crystal; space group; case; theory; remark; surface energy [J/m²]
Mn7PdN2(001) surface; P4/mmm; -; r²SCAN; -; 1.50
Fe3Pt2(105) surface; I4/mmm; -; r²SCAN; -; 1.85
Ca5Sb3(0001) surface; P63/mcm; -; GGA-PBEsol; -; 0.54
Ti2NbAl5; I4/mmm; (114) surface; r²SCAN; -; 1.60
Hf6RuSb2(10-10) surface; P-62m; -; r²SCAN; -; 1.57
half-Heusler ScPtSb(331) surface; -; -; r²SCAN; may be polar; 1.49
alpha-Ta2C; P-3m1; (01-11) surface; r²SCAN; -; 2.68
ordered Hf0.5Zr0.5O2(111) surface; P-1; -; r2SCAN+rVV10; -; 1.43
Ta4NiGa(110) surface; P4/mcc; spin-restricted; r²SCAN; -; 3.04
Zr2TcAl3(21-30) surface; P63/mmc; -; r²SCAN; -; 1.91
Ba2SrTeO6(10-11) surface; R-3; -; r²SCAN; perhaps lowered by a distortion; 1.08
RhCu8(301) surface; I4/mmm; -; GGA-PBEsol; -; 1.72
Y2PtZn(10-1) surface; P21/m; -; r²SCAN; -; 1.16
MgP2; Pna21; (201) surface; r²SCAN; -; 0.72
rock-salt ScSe(100) surface; -; -; r²SCAN; -; 0.44
Ag2CdSiO4(101) surface; I-4; -; r²SCAN; -; 0.55
chalcopyrite ZnGeP2(213) surface; -; -; r2SCAN+rVV10; -; 1.15
cubic MgZrF6(100) surface; -; -; r²SCAN; may be polar; 1.95
Fe7Co2(0001) surface; P-3m1; -; r²SCAN; -; 2.83
Pd4Al3Ge(3-1-21) surface; R3; -; r²SCAN; -; 1.37
Sc4Ir7Ge6(100) surface; Im-3m; -; r²SCAN; -; 2.10
hexagonal Mn3Ge; P63/mmc; (30-31) surface; r²SCAN; -; 1.31
Pr12Ni6Tl(411) surface; Im-3; spin-restricted; r²SCAN; -; 1.03
DyThNi4; Pmmm; (110) surface; r²SCAN; -; 1.46